{"compound": "one Pd adatom on freestanding perfect 1H-MoS₂ monolayer with the in-plane lattice expanded by 6% biaxially", "method": "r²SCAN+rVV10", "remark": "not checked against measurements; assumes that the spin changes freely", "E_b for penetration through the sheet, from the landing site [eV]": 2.22}
{"compound": "amorphous In-Ga oxide (In:Ga = 3:1)", "system": "In atom (bonded to 5 O; 3.00 Å from the defect) at an O vacancy holding one H (charge -1; as H on metal; the missing O was bonded to 1 In and 2 Ga; nearest metals Ga at 1.7 Å, Ga at 1.9 Å, In at 2.0 Å, In at 3.2 Å and Ga at 3.2 Å)", "method": "LAK on r²SCAN geometries", "remark": "such values missed their lab check, which had only other elements; a learned potential made the glass; it may ionize in a larger cell; metals trap two of the electrons, and in HSE06 such forms are almost never as stable as charge +1", "C_Q(¹¹⁵In) [MHz]": -175}
{"compound": "a-In–Ga–Zn–O with cation ratio In:Ga:Zn = 4:2:3", "system": "O atom (bonded to 3 In; 3.09 Å from the defect) at interstitial H (charge -1; as H on metal; nearest metals In at 1.8 Å, Ga at 2.3 Å, Ga at 2.7 Å, Zn at 2.8 Å and Zn at 3.0 Å)", "method": "LAK on r²SCAN geometries", "remark": "such values missed their lab check; a learned potential made the glass; usually not the lowest form at this charge", "electric quadrupole coupling constant C_Q of the O-17 nucleus [MHz]": 4.80}
{"compound": "Ruddlesden-Popper Ca3Ti2O7", "system": "(001) film at +2% biaxial strain, space group Cmc21, the ideal Ruddlesden-Popper cell's axes a ≤ b", "method": "LDA", "remark": "the same calculation in PBEsol on the r2SCAN+rVV10 structure missed its lab check", "electronic contribution to the permittivity along a": 5.35, "ε_∞ (E ∥ b)": 5.35, "cc component of the high-frequency dielectric tensor ε_∞": 5.21}